Task: estimate the r²SCAN result for tetragonal Au2AlBSe4 in I-4.
Answer: theoretical band gap 0.69 eV

Q: What does HISS give for orthorhombic LaInSe2 in Pmn2_1?
A: The CBM effective mass is 1.78 m0.

Q: What does PET-OMat-S+D3(BJ) (machine-learned potential) give for monoclinic ScAgS2 in C2?
A: The min. optical phonon freq. at Γ (imag. as negative) is 51.67 cm-1, the average κ_L at room temperature is 1.707 W/m-K and the lattice thermal conductivity (κ_xx + κ_yy + κ_zz)/3 at room temperature with one isotope per element is 1.709 W/m-K.

Task: estimate the MACE-MPA-0 (machine-learned potential) result for orthorhombic Pb3CdSn2Te6 in Amm2.
Answer: atomic volume 33.6 Å^3/atom